First-principles data

- hydroxylated α-cristobalite SiO2(101) (single silanols, 4.9 OH/nm²), band of the Si-O stretch of OH bonded to Si (mixed with the motion of the slab's own bonds; bend of OH bonded to Si; the higher in wavenumber of 2 such; 6 modes per cell) at the reacting site after the step Hf-O-H* + HfCl4 → Hf-O-HfCl3* + HCl (earlier: HfCl4 binds at O-H and loses Cl as HCl, then H2O replaces the grafted group's Cl with OH, releasing HCl (three times)), 1.6 nm² per periodic cell: r2SCAN+rVV10 (remark: such values missed their lab check in r2SCAN+rVV10; the product may have lower forms) intensity-weighted centroid of the harmonic frequencies 970 cm⁻¹, harmonic wavenumber with deuterium substituted for hydrogen 945 cm⁻¹